Computed values

compound  system  theory  remark  result
β-Si3N4(0001) with 6.0 F and 6.0 NH per nm²  etch step (*N)SiF3 + Cl(g) → *N• + SiClF3(g) (Cl• breaking the last Si-N back bond, from the Si side; once the site has reacted with 2 HF), 1.50 nm² cell  rev-vdW-DF2//r2SCAN+rVV10  r2SCAN+rVV10 missed its lab check on barriers; semilocal DFT tends to lower or remove radicals' barriers  activation barrier (from the adsorbed state) 0.57 eV; reverse barrier (from the adsorbed products) 0.38 eV
Si(110) with a monolayer of hydrogen (one H bound to each top Si)  reaction Si-H* + AlMe3 → Si-AlMe2* + CH4 (ligand exchange on a hydrogen-ended surface), slab area 1.25 nm² per cell  r2SCAN+rVV10  not checked against measurements  activation barrier (from the adsorbed state) 1.06 eV; transition-state energy (relative to the separated reactants) 0.60 eV; reverse barrier (from the adsorbed products) 1.40 eV; overall barrier (largest rise from any state to a later one, desorption included) 1.06 eV
H-terminated GaN(0001) apart from the reaction site  reaction NH3(g) + C2H5* → NH2* + C2H6(g) (exchange with a surface group; the molecule's H atom bonds to the surface group's C atom, and the rest of the molecule stays on the surface) at a surface Ga atom, 75% H coverage of the top-layer atoms, H bonded to a neighbouring Ga, lateral cell area 1.05 nm²  RPBE//r2SCAN+rVV10  not checked against measurements; the barrier may be largely the molecule's release from another site  activation barrier (from the adsorbed state) 1.40 eV; transition-state energy (relative to the separated reactants) 0.24 eV; reverse barrier (from the adsorbed products) 0.52 eV
clean (111) surface of Pt  reaction Et* → CH2=CH2* + H* (ligand's decomposition on a metal; following C2H6 → Et* + H), periodic surface cell, 1.07 nm²  rev-vdW-DF2//r2SCAN+rVV10  its electronic state is in doubt  activation barrier 0.68 eV; reverse barrier 0.90 eV
SiC (4H polytype, (0001) surface, each top Si singly H-terminated)  etch step (*C)2Si(OH)2 + H2O(g) → (*C)Si(OH)3 + *CH (H2O breaking the Si-C back bond; once the site has reacted with 1 H2O), supercell cross-section 0.98 nm²  rev-vdW-DF2//r2SCAN+rVV10  r2SCAN+rVV10 missed its lab check on barriers; on the hexagonally stacked one of this polytype's two terraces  activation barrier (from the adsorbed state) 2.26 eV; transition-state energy (relative to the separated reactants) 1.87 eV; reverse barrier 2.28 eV
α-cristobalite SiO2(101) with 4.9 single silanols per nm²  reaction O-SiH3* + AcOH → O-SiH2(OAc)* + H2 (co-reactant's ligand exchange; following O-H* + SiH3(NiPr2) → O-SiH3* + HNiPr2; the grafted Si is bonded to one O of the surface), 1.63 nm² cell  HSE06-D3(BJ)//r2SCAN+rVV10 with a CCSD(T) cluster correction  r2SCAN+rVV10 missed its lab check on barriers  activation barrier (from the adsorbed state) 1.36 eV; transition-state energy (relative to the separated reactants) 0.51 eV; reverse barrier (from the adsorbed products) 1.70 eV
AlN(10-10) surface with one NH2 bonded to each topmost Al atom and one H to each topmost N atom  reaction N-AlH2(NEtMe2)* + NH3 → N-AlH(NH2)(NEtMe2)* + H2 (co-reactant's ligand exchange; following N-H* + AlH3(NEtMe2) → N-AlH2(NEtMe2)* + H2; the grafted Al is bonded to one N and two NH2 of the surface), slab area 0.93 nm² per cell  HSE06-D3(BJ)//r2SCAN+rVV10  r2SCAN+rVV10 missed its lab check on barriers; a ligand had already left the adsorbed group, unlike in the equation; the reference surface relaxed to a lower form; the starting fragment isn't quite the equation's  activation barrier (from the adsorbed state) 0.64 eV; transition-state energy (relative to the separated reactants) 0.28 eV; reverse barrier (from the adsorbed products) 0.95 eV; overall barrier (largest rise from any state to a later one, desorption included) 0.64 eV
Ge(001)-(2×1):H surface, apart from the reacting sites  reaction SiH2CH3* + H* → SiH2* + CH4(g) (elimination from an adsorbed fragment; the group's CH3 leaves with the other site's H) at the two atoms of one dimer (Ge-SiH2CH3 and Ge-H), periodic surface cell, 2.56 nm²  r2SCAN+rVV10  not checked against measurements  activation barrier (from the start of the path) 2.51 eV
fluorinated α-Al2O3(0001), with 15.3 F per nm²  ligand transfer F* + Si(CH3)3(OCH3) → OCH3* + SiF(CH3)3, which hands OCH3 to a top Al atom (originally bonded to 3 O and 3 F), 1.37 nm² cell  rev-vdW-DF2//r2SCAN+rVV10  r2SCAN+rVV10 missed its lab check on barriers; a surface atom is also pulled from its site  activation barrier (from the adsorbed state) 2.24 eV; transition-state energy (relative to the separated reactants) 1.88 eV; reverse barrier (from the adsorbed products) 0.69 eV
WO3 (amorphous)  reaction W-O + H2S → W-SH + H-O of one molecule with one W-O bond, at one 1.7 Å bond picked for a low transition state, with the attacked W bonded to 4 O, and the leaving O to 1 W  r2SCAN+rVV10  barely checked against measurements; a learned potential made the glass; other bonds change too; its cells are open ones, with large voids; probably about 0.2 eV too low, to judge by coupled cluster on molecules; the search is unsure in glasses with a metal; includes the molecule's move from another atom, where it may react more easily; the attacked bond doesn't fully break  activation barrier (from the molecule's lowest state beside the bond) 0.53 eV
amorphous Si2N2O surface with 1.7 NH2/nm², 3.4 OH/nm² and 3.4 NH/nm²  etch step (*N)(*O)2Si(OH) + H2O(g) → (*N)(*O)Si(OH)2 + *OH (H2O breaking the Si-O back bond, with a neighbouring group of the surface as the proton's relay), Si site with initial Si-O bond lengths of 1.62, 1.63 and 1.63 Å and Si-N of 1.71 Å, cleavage of the 1.63 Å bond, 1.18 nm² surface cell  r2SCAN+rVV10  this method missed its lab check on barriers; a lower path may exist; its edge-sharing tetrahedra may be unusually reactive; one patch of a glass that a learned potential made; one site of one small amorphous model; the surface is metastable, as it has a lower form  activation barrier (from the adsorbed state) 2.66 eV; transition-state energy (relative to the separated reactants) 1.69 eV; reverse barrier 1.67 eV
Ge(001)-(2×1):H surface, apart from the reacting sites  reaction Br* + H* → HBr(g) (recombinative desorption) at neighbouring atoms of two dimers in one row (Ge-Br and Sn-H), periodic surface cell, 2.56 nm²  HSE06-D3(BJ)//r2SCAN+rVV10 with a ωB97M-V cluster correction  r2SCAN+rVV10 missed its lab check on barriers; the saddle may be that of another motion  activation barrier 1.84 eV; reverse barrier (from the adsorbed products) 0.01 eV; overall barrier (largest rise from any state to a later one, desorption included) 2.26 eV